4H-SiC, antisite silicon on the carbon sublattice paired with a magnesium atom occupying a silicon lattice site, 4H host, +3 charge state, spin-1/2 center at quasi-cubic C and Si sites, symmetry close to Cs | HSE | total carbon spin population: 0.27 electrons | total magnesium spin population: 0.14 electrons | total silicon spin population: 0.59 electrons